Compound; Space group; Case; Theory; Remark; Result
B2 RuTi; Pm-3m; uniaxial strain ε = -3% along [111]; OFR2; -; "electronic DOS in a window of about ±0.2 eV centered on the Fermi energy 0.235 states/eV per atom; ⟨v_F⟩ 7.293 10⁵ m/s; total energy per atom referenced to zero strain 11.22 meV atom⁻¹; σ_uniaxial (tensile > 0) -8.206 GPa"
PdTi6Sb2; P-62m; -; PBEsol; -; compression modulus 134 GPa
Ru4Sc2BCSi2; Amm2; -; AM05; -; electronic DOS in a window of about ±0.2 eV centered on the Fermi energy 0.362 states/eV per atom
YLi2NaSb2; P-3m1; -; MACE-MPA-0 (machine-learned potential); -; formation enthalpy -0.77 eV per atom
VCu; Pm-3m; -; HISS; -; volume per atom 12.8 Å³ per atom
omega-Nb; -; uniaxial strain ε = -1.5% along [1-100]; HSEsol; without LO-TO splitting; maximum zone-center phonon frequency (no LO-TO splitting) 214 cm-1
CdPt4Ba; F-43m; -; HSE06; -; volume per atom 19.5 Å³ per atom
AlPS4; I-4; under biaxial strain of -3% in the (001) plane; PBEsol; -; "total energy per atom referenced to zero strain 2.581 meV atom⁻¹; mean in-plane stress σ_∥ (positive = tensile) -0.628 GPa"
Sc2RhNi; P4/mmm; -; r2SCAN; -; "mass per unit volume 6.491 g/cc; average nearest-neighbour interatomic distance 2.746 Å; a-axis lattice constant 3.177 Å; unit-cell parameter c 6.374 Å; average Ni-site bond length (14 nearest neighbors) 2.927 Å"
MgBaPO4F; C2/c; -; r2SCAN; -; formation enthalpy -3.18 eV per atom
In2B5N4As3; Cm; -; HSE06; -; computed band-gap energy 0.00 eV
Mo3Co; Immm; uniaxial strain ε = +1% along [001]; r2SCAN; without LO-TO splitting; maximum zone-center phonon frequency (no LO-TO splitting) 251 cm-1
Ac2SeSBr2; P-4m2; -; r2SCAN; -; static k value 12.7
Sn3Se4; C2/m; -; r2SCAN; -; softest optical mode frequency at q = 0 (negative if unstable) 48.12 cm-1
PbLa3O2; Fmmm; -; PBEsol; -; volume per atom 23.1 Å³ per atom
SnNaP; P6_3mc; -; r2SCAN+D3(BJ); -; "isotropic average of the lattice thermal conductivity tensor at 300 K 3.915 W/m-K; κ_lat ⊥ c at 300 K 4.973 W/m-K; lattice thermal conductivity parallel to c (300 K) 1.798 W/m-K; Tr(κ_L)/3 at 300 K with zero isotopic mass variance 4.068 W/m-K"